First-principles data

crystal & symmetry & case & functional & result \\
\hline
ordered YAs₀.₇₅P₀.₂₅ & Pm3̄m & - & PET-OMAD-S (machine-learned potential) & average volume per atom 23 Å3/atom \\
SnB₃ & R3̄m & - & DFT (PBEsol) & K0 134 GPa \\
TiMo₂ & P3̄m1 & - & EAM (force field) & K0 177 GPa \\
TiTaWC₃ & I4mm & - & PET-OMat-S (machine-learned potential) & K0 316 GPa \\
Sr₂PdSe₃ & Immm & - & AM05 & density of states N(E) averaged over approximately EF ± 0.2 eV 0.516 states/eV per atom \\
K₂SrC₂O₆ & R3̄m & - & WC & hole eff. mass (directional harmonic avg.) 2.551 m0 \\
Mg₃PbSe₄ & Pm3̄m & - & PET-OMAD-S (machine-learned potential) & transverse acoustic velocity vT in polycrystalline form 2.455 km/s; ΘD (elastic) 286.1 K \\
KCuTe & P4/nmm & - & PET-OMat-S (machine-learned potential) & heat of formation -0.5 eV/atom \\
Li₂CaGeO₄ & I4̄2m & - & HSEsol & calculated minimum direct energy gap 6.081 eV \\
W & - & biaxial ε∥ = +2%, (111) plane & r2SCAN meta-GGA & ρλ figure of merit for basal-plane transport 9.320 10⁻¹⁶ Ω m²; ρ0λ along c 9.135 10⁻¹⁶ Ω m²; E_strained − E_unstrained 20.34 meV/atom; ⟨σ∥⟩ (tension positive) 10.31 GPa \\
body-centered tetragonal In & - & pressure: 1 GPa & DFT (PBEsol) & ρλ figure of merit for basal-plane transport 6.537 10⁻¹⁶ Ω m²; ρ0λ along c 7.382 10⁻¹⁶ Ω m² \\
Mo₂AlN & P6₃/mmc & lattice parameters set to Ti₂AlN values & DFT (PBEsol) & average nearest-neighbour interatomic distance 2.266 Å; average Mo-site bond length (3 nearest neighbors) 2.102 Å \\